According to r2SCAN+rVV10, Mg$_2$HgTe$_3$ (Cc) has a shear modulus of 13 GPa and a Young's modulus of 35 GPa.

According to r2SCAN+U+rVV10, NiV2F12 (P21) has a shear modulus of 16 GPa and a Young's modulus of 39 GPa.

At the r2SCAN+U level, Fe$_2$(SeO$_3$)$_2$(SeO$_4$) (P-1) shows a shear modulus of 27 GPa and a Young's modulus of 70 GPa.

At the DFT-LDA level, ScAlO3 (R-3) shows a shear modulus of 105 GPa and a Young's modulus of 273 GPa. Experimentally, ScAlO3 (perovskite, Pnma) has a shear modulus of 140 GPa (isotropic aggregate).

At the DFT (r2SCAN) level, Fe$_8$Co$_2$Si (C2/m) shows a shear modulus of 82 GPa and a Young's modulus of 214 GPa.

According to DFT (r2SCAN), 2H-MoSe2 (P63/mmc) has a shear modulus of 25 GPa and a Young's modulus of 61 GPa.

At the r2SCAN+rVV10 level, Li$_3$Ba$_3$Sm$_2$ScO$_9$ (Pnma) shows a shear modulus of 59 GPa and a Young's modulus of 151 GPa.

According to r2SCAN+U, Cr$_5$O$_{12}$ (Pbcn) has a shear modulus of 51 GPa and a Young's modulus of 122 GPa.

According to r2SCAN+rVV10, BaSrZnTeO$_6$ (F-43m) has a shear modulus of 73 GPa and a Young's modulus of 187 GPa.

According to r2SCAN+rVV10, CdSn$_4$Te$_5$ (R-3m) has a shear modulus of 22 GPa and a Young's modulus of 56 GPa.

According to DFT (r2SCAN), TbB$_2$C$_2$ (P4/mbm) has a shear modulus of 136 GPa and a Young's modulus of 329 GPa.

At the DFT (r2SCAN) level, pyrite-type RhO$_2$ shows a shear modulus of 149 GPa and a Young's modulus of 381 GPa.